Simulation summary

## CaAs [P63/mmc], started as wurtzite
r2SCAN results
density of states within about 0.2 eV of the Fermi energy: 1.502 states/eV per atom
⟨v_F⟩: 2.082 10⁵ m/s
total energy with respect to the P-62m structure: 547.7 meV per atom

## Cs2WBr6 [#225]
mTASK results
density of states within about 0.2 eV of the Fermi energy: 1.436 states/eV per atom